Calculated properties

When perovskite NdMnO3 is calculated with r²SCAN+U (remark: 4f moments left out), the total magnetic moment per atom is 0.80 Bohr magnetons per atom.